Computed values

product complex for the gas-phase ligand-exchange reaction Ti(CH3)2F2 + Al(CH3)3 → Ti(CH3)3F + Al(CH3)2F, singlet; ωB97M-V//ωB97X-D3(BJ) (remark: not checked against measurements); enthalpy at 298 K relative to the separated reactants -100.1 kJ/mol
zircon (ZrSiO4), F atom occupying an O lattice site, charge 0, spin 1/2, about Cs symmetry, nucleus: Si with 4 O at 1.62 to 1.63 Å, 3.54 Å from the atom with the most spin; PBEsol on HSE06 geometries (remark: this charge is never the stable one; the isotropic part lacks core polarization); isotropic ²⁹Si hyperfine coupling a -9.23 MHz; axial ²⁹Si hyperfine coupling b (A∥ = a + 2b) -0.68 MHz
gaseous SiMe2Ph, name: dimethyl(phenyl)silicon; G0W0@ωB97X-D3(BJ)//ωB97X-D3(BJ) (remark: not checked against measurements); binding energy of occupied level 7 (counted from the highest, with levels of like energy grouped) 12.6 eV; binding energy of occupied level 8 (counted from the highest, with levels of like energy grouped) 13.0 eV; binding energy of occupied level 9 (counted from the highest, with levels of like energy grouped) 13.9 eV; binding energy of occupied level 10 (counted from the highest, with levels of like energy grouped) 14.4 eV; binding energy of occupied level 11 (counted from the highest, with levels of like energy grouped) 14.4 eV; binding energy of occupied level 12 (counted from the highest, with levels of like energy grouped) 14.9 eV
ordered AlSb0.75As0.25 (P-43m), O atom occupying a Sb lattice site, an ordered alloy, with the pure elements as reservoirs; HSE (remark: not checked against measurements); formation energy with Fermi level in mid gap -1.59 eV; most stable charge with Fermi level in mid gap -1 e; formation energy with Fermi level at valence band top (charge +1) -2.08 eV; formation energy with Fermi level at valence band top (charge -1) -0.88 eV
amorphous In-Ga oxide (In:Ga = 1:5), O atom (bonded to 1 In and 2 Ga; 3.09 Å from the defect) at an O vacancy (charge +2; the missing O was bonded to 1 In and 2 Ga; nearest metals Ga at 2.2 Å, Ga at 2.4 Å, Ga at 2.8 Å, Ga at 2.8 Å and In at 2.9 Å); HSE06 on r2SCAN geometries (remark: such values missed their lab check; a learned potential made the glass); quadrupole coupling C_Q of ¹⁷O -4.22 MHz
pristine copper (100) substrate, C atom (in C2H6N; bonded to 3 H and N; one of 2 alike) of reacted Sn(NMe2)4 (split into C6H18N3Sn (on Cu) and C2H6N (on Cu)), coverage 0.99 per nm²; r2SCAN on r2SCAN+rVV10 geometries (remark: other products may be lower); Bader charge of C (ground state) 0.34 e; Bader charge of C (with the core hole, counting its charge) -0.78 e; adsorbate's gain of Bader electrons with the core hole (which overstates the charge transfer) 0.59; range of the initial-state C 1s shifts over the like atoms (highest less lowest) 0.28 eV
amorphous In-Ga-Zn-O (In:Ga:Zn = 10:1:1), O atom (neighbours Ga at 1.81 Å (which has 4 O), Zn at 1.88 Å (4 O), In at 2.15 Å (5 O); 3.6 Å from the defect) at an O vacancy (charge 0; the missing O was bonded to 2 In and 1 Ga; nearest metals In at 1.7 Å, Ga at 1.8 Å, In at 2.6 Å, Zn at 3.7 Å and Ga at 3.8 Å), 1 eV broadening, energy scale calibrated to ZnO's measured peak; r2SCAN with half a core hole (remark: such values missed their lab check; a learned potential made the glass); onset of the O K-edge absorption (where the cross-section reaches 0.25 Mb) 532.28 eV; centroid of the O K-edge absorption (over 528 to 548 eV) 539.01 eV; peak energy of the O K-edge absorption (1st of 2 peaks) 534.7 eV; peak energy of the O K-edge absorption (2nd of 2 peaks) 538.4 eV
clean buckled-dimer Ge(100)-p(2×2), reaction NH3 → NH2* + H* (dissociative adsorption), 1.28 nm² cell; transition-state theory on HSE06-D3(BJ)//r2SCAN+rVV10 (remark: r2SCAN+rVV10 missed its lab check on barriers); log10 of the rate of crossing the barrier in s⁻¹ (from the gas at 1 Torr, per free site, 300 °C) 0.3; log10 of the rate of crossing the barrier in s⁻¹ (from the gas at 1 Torr, per free site, 400 °C) 0.6; log10 of the rate constant of crossing the barrier in s⁻¹ (from the adsorbed state, 100 °C) -4.6; log10 of the rate constant of crossing the barrier in s⁻¹ (from the adsorbed state, 200 °C) -1.1; log10 of the rate constant of crossing the barrier in s⁻¹ (from the adsorbed state, 300 °C) 1.2; log10 of the rate constant of crossing the barrier in s⁻¹ (from the adsorbed state, 400 °C) 2.8
the reaction Rh(acac)(cod)* → Rh(cyclo[CCH2CH2CHCHCH2CH2CH])(acac)* + H* on Rh(211) precovered with 5.6 CH3 per nm², 1.78 nm² cell, acac: acetylacetonate, cod: 1,5-cyclooctadiene; harmonic transition-state theory on RPBE//rev-vdW-DF2 (remark: may be too fast, as any rise to the separated fragments isn't counted); log10 of the reaction probability per collision from the gas (300 °C, if the layer doesn't block it) -39.9
•Si≡Si3 defect near the Al2O3/Si(001) interface, 0.5 Å into the Si from interface 2, the lower (001) face of Si against Al2O3, total charge 0, reaction: Si-F + H2O → Si-OH + HF; HSE (remark: one path at one site in one model; an end point may not be fully relaxed; more than one step, with one saddle converged; not checked against measurements); forward barrier 1.42 eV
c-boron nitride, Be atom occupying a B lattice site complexed with a C atom occupying a N lattice site, charge 0, atom: B with 1 C at 1.55 Å and 3 N at 1.55 to 1.61 Å, 1.5 Å from the defect; HSE06 ΔSCF on r2SCAN geometries (remark: such values missed their lab check, which had only other elements); core-level B 1s binding-energy shift (relative to the perfect crystal) -0.73 eV
a-Ga-Zn-O (cation ratio Ga:Zn = 2:1), O atom (bonded to 3 Ga; 2.64 Å from the defect) (the higher in coupling of 2 such) at an O vacancy holding one H (charge +1; as H on metal; the missing O was bonded to 2 Ga and 1 Zn; nearest metals Zn at 1.7 Å, Ga at 1.8 Å, Ga at 3.1 Å, Ga at 3.3 Å and Ga at 3.3 Å); r²SCAN (remark: such values missed their lab check; a learned potential made the glass); quadrupole coupling C_Q of ¹⁷O 5.36 MHz; field-gradient asymmetry η 0.35